compound & symmetry & system & method & remark & result \\
\hline
a free-standing (100) film of 6 cation layers cut from antipolar orthorhombic (Pbca) Hf0.5Zr0.5O2 & - & indexed on a 10.0 × 5.2 × 5.1 Å cell, Hf and Zr in alternate planes, with 1 H2O taken up on each face per 27 Å² cell & HSE06 on r2SCAN+rVV10 geometries & not checked against measurements; sensitive to the arrangement of H; the k-mesh can miss a band edge & E_vac − E_CBM(bulk) averaged over both faces 2.15 eV \\
perovskite (SrTiO3)_4 containing 3 substitutional Ba at Sr positions & - & lowest arrangement found, (001) film clamped to the lattice of SrRuO3, space group P4mm, pseudocubic axes a ≤ b & PBEsol & not checked against measurements; for one orientation of the dopants; the cell is polar, so this may be a frozen ferroelectric's response; omits the quantum motion that keeps real SrTiO3 non-polar; includes local shifts around the defects & ionic polarization P_ion (nominal charges) 23.7 μC/cm² \\
α-cristobalite SiO2(101) with OSiMe3 and OH coverages of 2.4 and 2.4 nm⁻² & - & O atom (bonded to O and Si of the surface; accepting an H bond from O) of adsorbed atomic O, coverage 0.61 per nm² & r2SCAN ΔSCF on r2SCAN+rVV10 geometries & not checked against measurements; one of several forms of this termination; at best metastable, as a reacted form is lower; a bond of the surface opens & initial-state O 1s chemical shift referenced to O bonded to 2 H atoms in the free H2O molecule 1.63 eV \\
isolated Sr atom on suspended pristine graphene & - & - & r2SCAN+rVV10 & this method missed its lab check; may not be converged & binding energy at the most stable site, relative to the free atom (positive = bound) 1.25 eV; ETS − E_free atom for penetration through the sheet 12.00 eV; energy of the Sr atom at its global minimum site, bulk Sr as reference 0.72 eV; E_f of the penetration transition state (μ_Sr = bulk Sr) 13.98 eV \\
wurtzite GaN with titanium substituted on 18.8% of cation sites and a compensating cation-vacancy concentration of 6.25% of cation sites & - & stress-free, one quasi-random Ga36Ti9N48 cell & LDA & not checked against measurements & c-axis longitudinal acoustic velocity with piezoelectric stiffening 7.42 km s⁻¹ \\
amorphous SiO2 with one OH group to six Si (modelled as Si36O75H6) & - & reaction Si-O + H2 → Si-H + H-O of one molecule with one Si-O bond, mean over 3 typical bonds & PBE0-D3(BJ) on r2SCAN+rVV10 geometries & the same calculation in r2SCAN+rVV10 missed its lab check on reaction energies; the glass is a bond-switching model & energy change on reaction, starting from the free gas and the gas-free glass (negative when favoured) 1.28 eV \\
W & Im-3m, #229 & suspended 0.6 nm diameter [110]-oriented nanowire, 8 atoms per repeat & r2SCAN & not checked against measurements; magnetic here, unlike the bulk, perhaps spuriously & per-atom excess energy E_exc vs. bulk (0 K) 2.460 eV atom⁻¹; excess energy per unit nominal surface area at 0 K 3.72 J/m^2 \\
protolytic elimination of HCl from BCl3 + HCOOH to form BCl2OCHO in the gas phase & - & - & ωB97M-V//ωB97X-D3(BJ) & - & Eckart transmission coefficient for the highest-energy transition state at 100 °C 1; Eckart transmission coefficient for the highest-energy transition state at 200 °C 1; Eckart transmission coefficient for the highest-energy transition state at 300 °C 1; Eckart transmission coefficient for the highest-energy transition state at 400 °C 1 \\
conversion of aqueous [Au(H2O)2]⁺ and C2H2N3⁻ into dissolved [Au(C2H3N3)(OH)] plus H2O & - & ligand, in any protonation state: 1,2,4-triazole & ωB97M-V/SMD//B3LYP-D4 with 12 explicit outer waters plus a DLPNO-CCSD(T) correction found without them & the same calculation in ωB97M-V/SMD missed its lab check; the method's mean absolute error on like measurements is 2.3 log units & log10 of the stability constant at 25 °C 15.0 \\
gas-phase reaction BiH2(iBu) → BiH2 + iBu & - & - & a collision-limit estimate on r2SCAN-D4//PBE0-D3(BJ) & not checked against measurements & log10(k∞,max/s⁻¹) at 200 °C -0.3; log10(k∞,max/s⁻¹) at 300 °C 3.1; log10(k∞,max/s⁻¹) at 400 °C 5.4 \\
a-InGaZnO4 (low density, 5.53 g/cc) & - & O atom (bonded to 3 Ga; 3.03 Å from the defect) at interstitial H (charge -1; as a hydroxyl; nearest metals Ga at 2.4 Å, Zn at 2.5 Å, Zn at 2.5 Å, Zn at 2.9 Å and Ga at 3.1 Å) & LAK on r2SCAN geometries & such values missed their lab check; a learned potential made the glass; it may ionize in a larger cell; metals trap two of the electrons, and in HSE06 such forms are almost never as stable as charge +1; includes a lasting rearrangement of the glass & ¹⁷O C_Q 5.19 MHz \\
NiAl & Pm-3m & Mo migration by the vacancy mechanism, on Ni's site, paired with a vacancy of Ni, rich limits set by the pure elements or spontaneous vacancies, ignoring other compounds & RPBE on r2SCAN geometries & the same calculation in r2SCAN missed its lab check; an upper bound; diffusion in real samples may be far faster & Q with thermal equilibrium vacancies (Ni-rich limit) 3.36 eV; Q with thermal equilibrium vacancies (Al-rich limit) 2.32 eV \\